Computed values

## lanthanum orthotantalate (LaTaO4) (Cmc2_1)
optB88-vdW results
remark: doubtful: it includes the strain energy of another functional's geometry
formation energy: -3.6 eV/atom

## LaRuSi2 (Cmcm), on the lattice of LaFeSi2
vdW-DF-C09 results
calculated band gap: 0.0 eV

## gadolinium zirconate (Gd2Zr2O7) (C2/m)
SOGGA results
magnetic moment: 1.3 μB/atom

## Mg4LaGa3 (P4/mmm)
HSE06 results
lowest optical phonon at the zone centre (negative if imaginary): 79.65 cm⁻¹